Computed values

A neutral Al_Ti center in TiAl7 (space group P2/m, No. 10) (32-site supercell, μ_Ti at the Ti-rich limit) was studied in MACE-MPA-0 (machine-learned potential), where its formation energy E_f equals 0.69 eV. Within r²SCAN+D3(BJ), a neutral Pt_Si center (site 2 of 3) in La2Pt3InSi4 (space group P-4m2, No. 115) (30 atoms per supercell, pure elements as reference) (remark: doubtful: it includes the strain energy of another functional's geometry) is found to have a formation energy E_f of 1.08 eV. A neutral V_Cr center in Ba3ZrCr2O9 (space group P-3m1, No. 164) (30 atoms per supercell, pure elements as reference) was studied in BEEF-vdW (remark: doubtful: it includes the strain energy of another functional's geometry), where its formation energy E_f equals 6.61 eV. A neutral Fe vacancy in FeCo3Si4 (space group R3) (32-atom cell, from the pure elements) was studied in GGA-PBEsol, where its formation energy E_f equals 1.31 eV. Within PET-OMAD-S (machine-learned potential), a neutral N_i center in Ta2Nb2VN5 (space group P-6m2, No. 187) (40 atoms per supercell, pure elements as reference) is found to have a formation energy E_f of 3.59 eV. Within r²SCAN+rVV10, a neutral V_S center (site 5 of 5) in Nb2W2S5Se3 (space group Cm, No. 8) (24 atoms per supercell, pure elements as reference) is found to have a formation energy E_f of 2.75 eV. Within r²SCAN, a neutral V_Pb center in K2PbZrSe4 (space group P2/m, No. 10) (32 atoms per supercell, pure elements as reference) is found to have a formation energy E_f of 2.91 eV. A neutral Cu-on-Ni antisite (next to 3 Al, 3 Cu and 6 Ni) in Ni2CuAl4 (space group R3m) (28-atom cell, from the pure elements) was studied in PET-OMat-S (machine-learned potential), where its formation energy E_f equals 0.20 eV. A neutral V_O center (site 9 of 12) in BaPdI4O12 (space group P1, No. 1) (36 atoms per supercell, pure elements as reference) was studied in r²SCAN, where its formation energy E_f equals 1.64 eV. A neutral Ca vacancy (site 2 of 2) in Ca2IrB (space group R3m) (28-atom cell, from the pure elements) was studied in mBEEF (remark: doubtful: it includes the strain energy of another functional's geometry), where its formation energy E_f equals 1.65 eV. A neutral V_Pd center in Ti2PdSi2 (space group P4/mbm, No. 127) (30 atoms per supercell, pure elements as reference) was studied in HSE (remark: doubtful: it includes the strain energy of another functional's geometry), where its formation energy E_f equals 3.57 eV. Within GGA-PBEsol, a neutral Ga_As center (next to 4 Al) in Ga3AlP3As (space group Pmm2, No. 25) (32 atoms per supercell, pure elements as reference) is found to have a formation energy E_f of 2.74 eV. A neutral Ba vacancy (site 1 of 2) in Ba3Sc2ZrO9 (space group P-3m1) (30-atom cell, from the pure elements) was studied in MACE-MPA-0 (machine-learned potential), where its formation energy E_f equals 8.20 eV. Within HSE, a neutral Y_Ir center in Y3Ir2Ga9 (space group C2/m, No. 12) (28 atoms per supercell, pure elements as reference) (remark: doubtful: it includes the strain energy of another functional's geometry) is found to have a formation energy E_f of 2.67 eV. A neutral V_C center (next to 3 Si and 1 Sn) in SnSi5C2Ge4 (space group P1, No. 1) (24 atoms per supercell, pure elements as reference) was studied in PET-OMat-S (machine-learned potential), where its formation energy E_f equals -1.60 eV. Within r²SCAN, a neutral Si vacancy (site 2 of 3) in Ge3Si (space group P3) (72-atom cell, Ge-rich) (remark: doubtful) is found to have a formation energy E_f of 2.68 eV. Within GAM, a neutral O vacancy (site 1 of 3) in BaRuCoO5 (space group C2/c) (32-atom cell, from the pure elements) (remark: doubtful: it includes the strain energy of another functional's geometry) is found to have a formation energy E_f of 0.11 eV. Within r²SCAN, a neutral Kr_i center in K7TaAs4 (space group Pmn21, No. 31) (24 atoms per supercell, pure elements as reference) is found to have a formation energy E_f of 1.25 eV. Within rMS-RPBEl, a neutral Ni-on-Au antisite in Ni2AuSn2 (space group P3m1) (30-atom cell, from the pure elements) (remark: doubtful: it includes the strain energy of another functional's geometry) is found to have a formation energy E_f of 0.20 eV. A neutral Cu_i center in UO2 (space group Fm-3m, No. 225) (24-site supercell, μ_O at the O-rich limit) was studied in SevenNet-0 (machine-learned potential), where its formation energy E_f equals 4.28 eV. Within MACE-MPA-0 (machine-learned potential), a neutral Hf_Nb center in Hf5NbN6 (space group R32, No. 155) (48 atoms per supercell, pure elements as reference) is found to have a formation energy E_f of -1.37 eV. Within r²SCAN+SOC, a neutral Lu interstitial in YLuS3 (space group Cmcm) (30-atom cell, from the pure elements) (remark: doubtful: it includes the strain energy of another functional's geometry) is found to have a formation energy E_f of 2.26 eV. Within SevenNet-0 (machine-learned potential), a neutral Mn vacancy in Zr2MnZn (space group P4/mmm) (32-atom cell, from the pure elements) is found to have a formation energy E_f of 0.95 eV. Within GGA-PBEsol, a neutral In_Ga center in InGaAl2N4 (space group I-4, No. 82) (32 atoms per supercell, pure elements as reference) is found to have a formation energy E_f of 1.37 eV.